Calculated properties

Zr2Ta2FeCo (P422) (2 + 2 superlattice) was studied in MS0, where its DOS near E_F (about ±0.4 eV) equals 1.054 states/eV per atom.

ZrGe2 (Cmcm) was studied in vdW-DF3-opt2, where its calculated bandgap equals 0.00 eV. In the lab, it shows a band gap of 0 eV (oC12 (ZrSi2), a metal, no gap).